{"compound": "Ca3Gd4O9", "space_group": "R3", "system": "In substituting for Ca (site 3 of 3), 1 in 6", "method": "GGA-PBEsol", "substitutional energy [eV]": 4.4}
{"compound": "HfVMo14", "space_group": "Cmmm", "system": "neutral Mo vacancy (site 2 of 6), 32-site supercell, all Δμ = 0 relative to the elemental phases", "method": "r²SCAN", "formation energy [eV]": 3.7}
{"compound": "HfTi4C5(110) slab", "space_group": "C2/m", "system": "slab thickness = 8.8 Å", "method": "r²SCAN", "E_surf [J/m2]": 3.7}
{"compound": "KAuCdS2(010) slab", "space_group": "P2/c", "system": "slab thickness = 16.0 Å", "method": "r²SCAN", "CBM depth below vacuum [eV]": 2.7}
{"compound": "MgZn3S3Te", "space_group": "P3m1", "system": "neutral Te-on-S antisite (site 3 of 6), 48-atom cell", "method": "GGA-PBEsol", "computed widest DOS gap near the Fermi level EF [eV]": 0.481, "computed HOMO-LUMO energy gap ΔEHL [eV]": 0.481}
{"compound": "CaMgAl4", "space_group": "F-43m", "system": "neutral Mg-on-Al antisite defect, 48-site supercell, all Δμ = 0 relative to the elemental phases", "method": "optB88-vdW", "remark": "doubtful: it includes the strain energy of another functional's geometry", "formation energy [eV]": 0.2}
{"compound": "VSnS2Se2", "space_group": "P-3m1", "system": "In substituting for Sn, site fraction 1/4", "method": "MACE-MPA-0 (machine-learned potential)", "remark": "doubtful: it includes the strain energy of another functional's geometry", "substitutional energy [eV]": 0.0}
{"compound": "Rb2NiBi2", "space_group": "Cmcm", "method": "PET-OMat-S+D3(BJ) (machine-learned potential)", "K0 [GPa]": 15}
{"compound": "FeCoPt6", "space_group": "Fm-3m", "method": "r²SCAN", "K0 [GPa]": 245}
{"compound": "La3In3Ga", "space_group": "P-1", "method": "WC", "DOS near EF (about ±0.4 eV) [states/eV per atom]": 0.922}
{"compound": "NbSe2IBr", "space_group": "P-1", "system": "sheet, 4 layers", "method": "HSE06+D3(BJ)", "computed minimum vertical band gap [eV]": 1.859}
{"compound": "In3GaN4", "space_group": "R-3m", "system": "(11-20) surface, 6.4 Å film", "method": "PET-MAD-S 1.6 (machine-learned potential)", "E_surf [J/m2]": 1.5}
{"compound": "Pt3In7", "space_group": "Im-3m", "method": "HSE12s", "DOS near EF (about ±0.4 eV) [states/eV per atom]": 0.209}
{"compound": "In2Al5GaTe3SeS4", "space_group": "Cm", "method": "TM", "remark": "doubtful: it includes the strain energy of another functional's geometry", "formation energy referenced to the Cm phases of In2Al5GaTe4S4 and In2Al5GaSe4S4 [meV/atom]": 5.256}
{"compound": "MgGeP2 (magnesium germanium diphosphide)", "space_group": "Fdd2", "method": "TASK", "photon energy at which the absorption coefficient reaches 10 μm⁻¹ [eV]": 3.068, "reflectance at 589 nm [%]": 24.26, "optical constant n at 589 nm": 2.942, "589 nm extinction coefficient": 0.000, "optical constant n at 193 nm": 2.154, "193 nm extinction coefficient": 2.407}
{"compound": "In5GaP3As3", "space_group": "Pmm2", "system": "neutral In vacancy (site 4 of 5), 24-atom simulation cell", "method": "r²SCAN", "mean outward NN displacement Δr around the defect [angstrom]": -0.483, "largest displacement of a host atom [angstrom]": 1.255}